Simulation summary

Sr<sub>2</sub>MgO<sub>6</sub>S [No. 2]
functional: r2SCAN
ρ: 4.16 g/cm3
decomposition energy (negative if stable): 140 meV atom⁻¹
energy of cohesion: 5.03 eV/atom

TcRuBiO<sub>6</sub> [No. 149]
functional: r2SCAN
modulus of elasticity in shear: 57 GPa
modulus of elasticity in tension: 152 GPa

Fe6Al9Ge [P4mm]
functional: PBEsol
bulk modulus: 165 GPa

GaTl<sub>3</sub>Sb<sub>4</sub> [No. 215], start: HSE06
functional: G₀W₀@HSE06 with spin-orbit coupling
energy margin of the topological classification (G0W0): 1.01 eV
E<sub>inv</sub> (G0W0, negative for inverted bands): -1.27 eV
lasting inversion energy from one-shot GW: -1.01 eV

CrSi<sub>2</sub> (chromium disilicide) [No. 139], (101)-oriented surface, spin-unpolarized
functional: PBEsol
workfunction: 4.98 eV
experimental value: CrSi2 (P6222): work function 3.7 eV

MnZr2Se4 [C2/m]
functional: r2SCAN
largest site-resolved magnetic moment: 4.16 μB
spontaneous magnetization: 0.00 T
magnitude of the spin polarisation of the Fermi-level density of states: 0.00 %
E(lowest non-FM order) − E(FM): -11 meV per magnetic atom

Mg3Sb2As4 [P-3m1]
functional: r2SCAN+rVV10
formation enthalpy: -0.41 eV/atom

CrMnF<sub>7</sub> [No. 5]
functional: r2SCAN+U+rVV10
remark: the magnetic order is undecided
largest site-resolved magnetic moment: 2.40 μB
spontaneous magnetization: 0.35 T
E(lowest non-FM order) − E(FM): -1 meV per magnetic atom